DFT results

Si: silicon with 1 B and 1 F added, and 3 Si removed, in charge state −1, structure 04f937 by PBEsol => energy from the start -0.13 eV